At the r²SCAN+U level, KCrV2O7 (space group P2/c) shows a zz component of the K electric-field-gradient tensor in its principal axis system of -1.27 ×10²¹ V/m², a K-site field-gradient asymmetry parameter of 0.80, an unsigned quadrupole coupling constant (QCC) of K of 1.85 MHz, a highest K NQR frequency of 1.02 MHz, a zz component of the Cr electric-field-gradient tensor in its principal axis system of 2.54 ×10²¹ V/m² and a Cr-site field-gradient asymmetry parameter of 0.91.
At the r2SCAN meta-GGA level, Zr2Fe2Ga (space group P4/mbm, No. 127) shows a zz component of the Ga electric-field-gradient tensor in its principal axis system of 6.23 ×10²¹ V/m², a Ga-site field-gradient asymmetry parameter of 0.00, an unsigned quadrupole coupling constant (QCC) of Ga of 25.7 MHz and a highest Ga NQR frequency of 12.9 MHz.
At the r2SCAN meta-GGA level, VCr2Pd9 (space group P4/mmm) shows a zz component of the V electric-field-gradient tensor in its principal axis system of -2.03 ×10²¹ V/m², a V-site field-gradient asymmetry parameter of 0.00, an unsigned quadrupole coupling constant (QCC) of V of 2.56 MHz, a highest V NQR frequency of 0.548 MHz, a zz component of the Cr electric-field-gradient tensor in its principal axis system of -0.30 ×10²¹ V/m² and a Cr-site field-gradient asymmetry parameter of 0.00.
According to r2SCAN meta-GGA, Ca2Cu2Al3 (space group C2/m, No. 12) has a zz component of the Ca electric-field-gradient tensor in its principal axis system of -2.59 ×10²¹ V/m², a Ca-site field-gradient asymmetry parameter of 0.81, an unsigned quadrupole coupling constant (QCC) of Ca of 2.56 MHz, a highest Ca NQR frequency of 0.509 MHz, a zz component of the Cu electric-field-gradient tensor in its principal axis system of 1.53 ×10²¹ V/m² and a Cu-site field-gradient asymmetry parameter of 0.73.
According to r2SCAN meta-GGA, Cs2K4Zn2O5 (space group C2/m, No. 12) has a zz component of the Cs electric-field-gradient tensor in its principal axis system of -10.2 ×10²¹ V/m², a Cs-site field-gradient asymmetry parameter of 0.61, an unsigned quadrupole coupling constant (QCC) of Cs of 0.845 MHz, a highest Cs NQR frequency of 0.174 MHz, a zz component of the Zn electric-field-gradient tensor in its principal axis system of 20.5 ×10²¹ V/m² and a Zn-site field-gradient asymmetry parameter of 0.27.
According to r²SCAN+rVV10, Cs2TlAsBr6 (space group Fm-3m, No. 225) has a zz component of the Cs electric-field-gradient tensor in its principal axis system of 0.00 ×10²¹ V/m², a zz component of the Tl electric-field-gradient tensor in its principal axis system of 0.00 ×10²¹ V/m², a zz component of the As electric-field-gradient tensor in its principal axis system of 0.00 ×10²¹ V/m², a zz component of the Br electric-field-gradient tensor in its principal axis system of 32.1 ×10²¹ V/m², a Br-site field-gradient asymmetry parameter of 0.00 and an unsigned quadrupole coupling constant (QCC) of Br of 239 MHz.
At the r2SCAN meta-GGA level, Sc3Rh (space group Immm, No. 71) shows a zz component of the Rh electric-field-gradient tensor in its principal axis system of -13.2 ×10²¹ V/m² and a Rh-site field-gradient asymmetry parameter of 0.30.
According to r2SCAN meta-GGA, SrAgF4 (space group I4/mcm, No. 140) has a zz component of the F electric-field-gradient tensor in its principal axis system of 9.49 ×10²¹ V/m² and a F-site field-gradient asymmetry parameter of 0.13.
At the r²SCAN+rVV10 level, Y8Ga3Te4S (space group R-3m) shows a zz component of the Ga electric-field-gradient tensor in its principal axis system of 7.17 ×10²¹ V/m², a Ga-site field-gradient asymmetry parameter of 0.47, an unsigned quadrupole coupling constant (QCC) of Ga of 29.6 MHz, a highest Ga NQR frequency of 15.4 MHz, a zz component of the S electric-field-gradient tensor in its principal axis system of 1.55 ×10²¹ V/m² and a S-site field-gradient asymmetry parameter of 0.00.
At the r²SCAN+rVV10 level, C4H9NaO7 (space group P-1) shows a zz component of the Na electric-field-gradient tensor in its principal axis system of -0.44 ×10²¹ V/m², a Na-site field-gradient asymmetry parameter of 0.35, an unsigned quadrupole coupling constant (QCC) of Na of 1.12 MHz and a highest Na NQR frequency of 0.571 MHz.
At the r2SCAN meta-GGA level, Pd7Te (space group Fm-3m, No. 225) shows a zz component of the Te electric-field-gradient tensor in its principal axis system of 0.00 ×10²¹ V/m².
According to r2SCAN meta-GGA, Cr2Pd9Pt (space group P4/mmm, No. 123) has a zz component of the Cr electric-field-gradient tensor in its principal axis system of 0.44 ×10²¹ V/m², a Cr-site field-gradient asymmetry parameter of 0.00, an unsigned quadrupole coupling constant (QCC) of Cr of 1.60 MHz and a highest Cr NQR frequency of 0.798 MHz.
At the r²SCAN+rVV10 level, C10H15LiO2S (space group P-1, No. 2) shows a zz component of the Li electric-field-gradient tensor in its principal axis system of -0.124 ×10²¹ V/m², a Li-site field-gradient asymmetry parameter of 0.95, an unsigned quadrupole coupling constant (QCC) of Li of 0.120 MHz, a highest Li NQR frequency of 0.069 MHz, a zz component of the S electric-field-gradient tensor in its principal axis system of 15.8 ×10²¹ V/m² and a S-site field-gradient asymmetry parameter of 0.20.
At the r²SCAN+U level, yavapaiite-type BaMo(PO4)2 shows a zz component of the Ba electric-field-gradient tensor in its principal axis system of -12.4 ×10²¹ V/m², a Ba-site field-gradient asymmetry parameter of 0.09, an unsigned quadrupole coupling constant (QCC) of Ba of 71.0 MHz, a highest Ba NQR frequency of 35.5 MHz, a zz component of the Mo electric-field-gradient tensor in its principal axis system of 14.2 ×10²¹ V/m² and a Mo-site field-gradient asymmetry parameter of 0.85.
According to r²SCAN+rVV10, C36H30I2P2Pd (space group P-1, No. 2) has a zz component of the P electric-field-gradient tensor in its principal axis system of -6.06 ×10²¹ V/m², a P-site field-gradient asymmetry parameter of 0.10, a zz component of the I electric-field-gradient tensor in its principal axis system of 65.8 ×10²¹ V/m², an I-site field-gradient asymmetry parameter of 0.27, an unsigned quadrupole coupling constant (QCC) of I of 1094 MHz and a highest I NQR frequency of 324 MHz.
At the r2SCAN meta-GGA level, Rh3Ge (space group I4/mcm, No. 140) shows a zz component of the Ge electric-field-gradient tensor in its principal axis system of -5.18 ×10²¹ V/m², a Ge-site field-gradient asymmetry parameter of 0.00, an unsigned quadrupole coupling constant (QCC) of Ge of 24.5 MHz and a highest Ge NQR frequency of 4.09 MHz.